DFT results

PBEsol gives cobalt at the iron position (Co_Fe) (site 1 of 3) in Fe3Ni11PdPt (space group No. 25) (1-in-6 replacement) an electronic DOS in a window of about ±0.4 eV centered on the Fermi energy of 1.103 states/eV per atom, a spin polarization near EF of -56.47 %, a total magnetic moment per cell of 31.33 μ_B and a maximum site-projected spin moment of 2.940 μ_B.

SOGGA11 predicts that a neutral aluminum-on-palladium antisite defect (Al_Pd) in AlPdSr2 (space group No. 160) (supercell size: 28 atoms) (remark: doubtful) has an electronic DOS in a window of about ±0.4 eV centered on the Fermi energy of 0.845 states/eV per atom.